Computed values

| Crystal | Space group | System | Method | Remark | Result | observed |
|---|---|---|---|---|---|---|
| Co3Si | Cmcm | - | PBEsol+DMFT | - | computed band gap 0.00 eV | Co3Si (phase not stated): band gap = 0 eV (metallic, no gap) |
| Zr3PdNi3As4 | Pm | v_As^0 defect (next to 2 Ni, 2 Pd and 3 Zr), 33-atom cell, from the pure elements | PBEsol | - | defect formation enthalpy ΔHf 3.21 eV | - |
| Hf3ZrMo4Si4 | Pm | - | r2SCAN+SOC | doubtful: it includes the strain energy of another functional's geometry | mixing enthalpy with respect to Pnma HfMoSi and Pnma ZrMoSi 0.790 meV per atom | - |
| galena (lead sulfide) | - | Se_Pb defect, 1 in 16 | r2SCAN0 | doubtful | computed maximum gap around the Fermi energy 1.513 eV; computed E_gap (HOMO-LUMO) 1.513 eV | undoped PbS (cubic, Fm-3m): band gap = 0.41 eV (298 K) |
| Pt3Ag2 | I4/mmm | (110) surface, 7.8 Å film | EAM (force field) | - | E_surf 1.70 J/m^2 | - |
| Pd4Ag3Ga | I4/mmm | - | r2SCAN | - | volume 15.6 A^3/atom | - |
| CeCo2Ge2 | I4/mmm | - | r2SCAN | doubtful | near-Fermi-level density of states (DOS, window half-width ≈ 0.2 eV) 0.880 states/eV per atom; spin polarization near the Fermi level 10.01 %; largest single-site spin moment (m_max) 0.770 μB | - |
| (11-20) La2AsBi surface | R-3m | 8.9 Å film | PBEsol | - | near-Fermi-level density of states (DOS, window half-width ≈ 0.2 eV) 0.225 states/eV per atom | - |
| (100) RbMnP surface | P4/nmm | 13.4 Å film | HSE06 | - | near-Fermi-level density of states (DOS, window half-width ≈ 0.2 eV) 0.302 states/eV per atom; spin polarization near the Fermi level 14.37 %; largest single-site spin moment (m_max) 3.744 μB | - |
| Li2Cu2TiS4 | I-42m | v_Cu^0 defect, 36-atom cell | PBEsol | doubtful | total spin magnetic moment of the cell 0.333 μB; largest single-site spin moment (m_max) 0.046 μB | - |
| TiAu2 | I4/mmm | Fe substituting for Ti, 1 in 9 | PET-OMat-S (machine-learned potential) | - | energy of substitution 1.87 eV | - |
| Nb2MoAl9 | C2/m | - | r2SCAN | - | spin polarization near the Fermi level 17.84 % | - |